Simulation summary

AlNi2Li (Fm-3m, No. 225) / r2SCAN+rVV10 / mean atomic volume: 11.1 Å³/atom